crystal; space group; functional; result
C6H7AgN2O2S; #14; r2SCAN+rVV10; "number of electrons in occupied 2p states per N atom 3.8; normalized first moment of the occupied N 2p projected density of states about the VBM -4.54 eV; number of electrons in occupied 1s states per H atom 0.7; normalized first moment of the occupied H 1s projected density of states about the VBM -6.20 eV; number of electrons in occupied 3p states per S atom 1.5; normalized first moment of the occupied S 3p projected density of states about the VBM -7.25 eV"
Au5Zn4Bi; #123; r²SCAN; "number of electrons in occupied 5d states per Au atom 9.8; occupied Au 5d band centre relative to EF -5.01 eV; number of electrons in occupied 3d states per Zn atom 10; occupied Zn 3d band centre relative to EF -7.93 eV; number of electrons in occupied 6s states per Bi atom 1.9; occupied Bi 6s band centre relative to EF -11.09 eV"
Ba2ZnO3; C2/c; r²SCAN; "number of electrons in occupied 5p states per Ba atom 5.9; normalized first moment of the occupied Ba 5p projected density of states about the VBM -11.10 eV; number of electrons in occupied 3d states per Zn atom 9.9; normalized first moment of the occupied Zn 3d projected density of states about the VBM -4.76 eV; number of electrons in occupied 2p states per O atom 5.4; normalized first moment of the occupied O 2p projected density of states about the VBM -1.47 eV"
Sr2CdTeO6; #14; r²SCAN; "number of electrons in occupied 4d states per Cd atom 9.9; normalized first moment of the occupied Cd 4d projected density of states about the VBM -6.25 eV; number of electrons in occupied 5s states per Te atom 0.7; normalized first moment of the occupied Te 5s projected density of states about the VBM -9.03 eV; number of electrons in occupied 5p states per Te atom 1.2; normalized first moment of the occupied Te 5p projected density of states about the VBM -4.80 eV"
Sr3Ag2Zn4; #12; r²SCAN; "number of electrons in occupied 4d states per Ag atom 9.9; occupied Ag 4d band centre relative to EF -5.09 eV; number of electrons in occupied 3d states per Zn atom 10; occupied Zn 3d band centre relative to EF -7.43 eV"
RbSmP4O12; #15; r²SCAN; "number of electrons in occupied 4p states per Rb atom 6.0; normalized first moment of the occupied Rb 4p projected density of states about the VBM -8.18 eV; number of electrons in occupied 5d states per Sm atom 1.1; normalized first moment of the occupied Sm 5d projected density of states about the VBM -3.58 eV; number of electrons in occupied 3p states per P atom 1.1; normalized first moment of the occupied P 3p projected density of states about the VBM -5.68 eV"
MnGeO; #31; r²SCAN; "number of electrons in occupied 3d states per Mn atom 5.3; occupied Mn 3d band centre relative to EF -3.14 eV; number of electrons in occupied 4s states per Ge atom 1.5; occupied Ge 4s band centre relative to EF -7.89 eV; number of electrons in occupied 4p states per Ge atom 2.4; occupied Ge 4p band centre relative to EF -3.48 eV"
RbCuCdF6; #74; r²SCAN; "number of electrons in occupied 4p states per Rb atom 6.0; normalized first moment of the occupied Rb 4p projected density of states about the VBM -7.19 eV; number of electrons in occupied 3d states per Cu atom 8.7; normalized first moment of the occupied Cu 3d projected density of states about the VBM -3.43 eV; number of electrons in occupied 4d states per Cd atom 9.9; normalized first moment of the occupied Cd 4d projected density of states about the VBM -5.12 eV"
Zr6CrSb2; #189; r²SCAN; "number of electrons in occupied 4d states per Zr atom 3.1; occupied Zr 4d band centre relative to EF -1.57 eV; number of electrons in occupied 3d states per Cr atom 5.0; occupied Cr 3d band centre relative to EF -1.89 eV; number of electrons in occupied 5s states per Sb atom 1.5; occupied Sb 5s band centre relative to EF -10.17 eV"
EuNpO4(OH)·H2O; P-1; r²SCAN; "number of electrons in occupied 5d states per Eu atom 1.0; occupied Eu 5d band centre relative to EF -3.59 eV; number of electrons in occupied 4f states per Eu atom 6.2; occupied Eu 4f band centre relative to EF -1.17 eV; number of electrons in occupied 6d states per Np atom 1.6; occupied Np 6d band centre relative to EF -4.00 eV"
Ruddlesden–Popper Cs3Pb2Br7; -; r2SCAN+rVV10; "number of electrons in occupied 5p states per Cs atom 6.0; normalized first moment of the occupied Cs 5p projected density of states about the VBM -8.04 eV; number of electrons in occupied 6s states per Pb atom 1.9; normalized first moment of the occupied Pb 6s projected density of states about the VBM -6.93 eV; number of electrons in occupied 6p states per Pb atom 1.5; number of electrons in occupied 4p states per Br atom 5.6"
CaLa2Rh9; #166; r²SCAN; "number of electrons in occupied 5d states per La atom 2.2; occupied La 5d band centre relative to EF -2.40 eV; number of electrons in occupied 4f states per La atom 0.2; occupied La 4f band centre relative to EF -1.66 eV; number of electrons in occupied 4d states per Rh atom 8.3; occupied Rh 4d band centre relative to EF -2.43 eV"
Rb2KInBr4; #10; r2SCAN+rVV10; "number of electrons in occupied 5p states per In atom 0.8; number of electrons in occupied 4p states per Br atom 5.7; normalized first moment of the occupied Br 4p projected density of states about the VBM -1.94 eV"
Ba6SbS4; Cmcm; r2SCAN+rVV10; "number of electrons in occupied 3p states per S atom 5.5; occupied S 3p band centre relative to EF -3.54 eV"
Bi6MgO4(AsO4)4; #2; r²SCAN; "number of electrons in occupied 6s states per Bi atom 1.8; normalized first moment of the occupied Bi 6s projected density of states about the VBM -7.79 eV; number of electrons in occupied 6p states per Bi atom 1.3; normalized first moment of the occupied Bi 6p projected density of states about the VBM -3.42 eV; number of electrons in occupied 4s states per As atom 0.5; normalized first moment of the occupied As 4s projected density of states about the VBM -8.40 eV"
LiMn5I12; #12; r2SCAN+U+rVV10; "number of electrons in occupied 3d states per Mn atom 5.2; occupied Mn 3d band centre relative to EF -3.96 eV; number of electrons in occupied 5p states per I atom 5.5; occupied I 5p band centre relative to EF -1.95 eV"
C12H8BrCuN2; #2; r2SCAN+rVV10; "number of electrons in occupied 2p states per C atom 2.5; normalized first moment of the occupied C 2p projected density of states about the VBM -6.26 eV; number of electrons in occupied 4p states per Br atom 5.7; normalized first moment of the occupied Br 4p projected density of states about the VBM -2.80 eV"
ordered PbZr0.2Ti0.8O3; #35; r²SCAN; "number of electrons in occupied 3d states per Ti atom 2.0; normalized first moment of the occupied Ti 3d projected density of states about the VBM -3.54 eV; number of electrons in occupied 2p states per O atom 4.9; normalized first moment of the occupied O 2p projected density of states about the VBM -2.77 eV"
C18H20Cu2I2N2O4S2; #2; r2SCAN+rVV10; "number of electrons in occupied 2p states per C atom 2.6; normalized first moment of the occupied C 2p projected density of states about the VBM -6.60 eV; number of electrons in occupied 2p states per O atom 4.6; normalized first moment of the occupied O 2p projected density of states about the VBM -5.18 eV; number of electrons in occupied 3p states per S atom 3.9; normalized first moment of the occupied S 3p projected density of states about the VBM -4.15 eV"
HfSbS; #12; r²SCAN; "number of electrons in occupied 5d states per Hf atom 2.9; number of electrons in occupied 5s states per Sb atom 1.7; occupied Sb 5s band centre relative to EF -9.44 eV; number of electrons in occupied 5p states per Sb atom 3.4; occupied Sb 5p band centre relative to EF -3.01 eV; number of electrons in occupied 3p states per S atom 4.5"
Ba2SnTaO6; I4/m; r²SCAN; "number of electrons in occupied 5d states per Ta atom 2.4; occupied Ta 5d band centre relative to EF -6.59 eV; number of electrons in occupied 2p states per O atom 5.0; occupied O 2p band centre relative to EF -5.23 eV"
Sr2ScRhO6; #225; r²SCAN; "number of electrons in occupied 3d states per Sc atom 1.3; occupied Sc 3d band centre relative to EF -3.49 eV; number of electrons in occupied 4d states per Rh atom 6.6; occupied Rh 4d band centre relative to EF -4.56 eV; number of electrons in occupied 2p states per O atom 5.0; occupied O 2p band centre relative to EF -2.94 eV"
Li2Ac3OsO9; #164; r²SCAN; "number of electrons in occupied 6d states per Ac atom 1.0; occupied Ac 6d band centre relative to EF -3.05 eV; number of electrons in occupied 5f states per Ac atom 0.4; occupied Ac 5f band centre relative to EF -2.63 eV; number of electrons in occupied 5d states per Os atom 4.8; occupied Os 5d band centre relative to EF -6.33 eV"
FeIr; Cm; r²SCAN; "number of electrons in occupied 3d states per Fe atom 6.5; occupied Fe 3d band centre relative to EF -3.45 eV; number of electrons in occupied 5d states per Ir atom 8.0; occupied Ir 5d band centre relative to EF -3.69 eV"
C14H15N3OS; #4; r2SCAN+rVV10; "number of electrons in occupied 2p states per N atom 3.4; normalized first moment of the occupied N 2p projected density of states about the VBM -4.60 eV; number of electrons in occupied 3p states per S atom 3.7; normalized first moment of the occupied S 3p projected density of states about the VBM -3.56 eV"
La2Ag3Sn2; #12; r²SCAN; "number of electrons in occupied 5d states per La atom 2.2; occupied La 5d band centre relative to EF -2.02 eV; number of electrons in occupied 4f states per La atom 0.1; occupied La 4f band centre relative to EF -1.55 eV; number of electrons in occupied 4d states per Ag atom 9.8; occupied Ag 4d band centre relative to EF -4.95 eV"
Sc2H; Pna21; r²SCAN; "number of electrons in occupied 3d states per Sc atom 1.9; occupied Sc 3d band centre relative to EF -1.12 eV; number of electrons in occupied 1s states per H atom 1.3; occupied H 1s band centre relative to EF -6.06 eV"
K3Cr(AsO4)2; #164; r2SCAN+U; "number of electrons in occupied 3p states per K atom 6.0; normalized first moment of the occupied K 3p projected density of states about the VBM -11.61 eV; number of electrons in occupied 3d states per Cr atom 4.0; normalized first moment of the occupied Cr 3d projected density of states about the VBM -2.22 eV; number of electrons in occupied 4s states per As atom 0.5; normalized first moment of the occupied As 4s projected density of states about the VBM -8.65 eV"
MnPd5Ag2; #139; r²SCAN; "number of electrons in occupied 3d states per Mn atom 5.4; occupied Mn 3d band centre relative to EF -2.93 eV; number of electrons in occupied 4d states per Pd atom 9.4; occupied Pd 4d band centre relative to EF -2.41 eV; number of electrons in occupied 4d states per Ag atom 9.8; occupied Ag 4d band centre relative to EF -4.40 eV"
BaLaMg2Rh; #123; r²SCAN; "number of electrons in occupied 4d states per Rh atom 8.6; occupied Rh 4d band centre relative to EF -2.59 eV"
LaIr2Zn9; I41/amd; r²SCAN; "number of electrons in occupied 5d states per La atom 2.9; occupied La 5d band centre relative to EF -2.49 eV; number of electrons in occupied 4f states per La atom 0.2; occupied La 4f band centre relative to EF -1.54 eV; number of electrons in occupied 5d states per Ir atom 8.6; occupied Ir 5d band centre relative to EF -2.57 eV"
SrHf4(PO4)6; R-3; r²SCAN; "number of electrons in occupied 5d states per Hf atom 1.7; normalized first moment of the occupied Hf 5d projected density of states about the VBM -3.81 eV; number of electrons in occupied 3p states per P atom 1.0; normalized first moment of the occupied P 3p projected density of states about the VBM -4.95 eV; number of electrons in occupied 2p states per O atom 5.0; normalized first moment of the occupied O 2p projected density of states about the VBM -2.60 eV"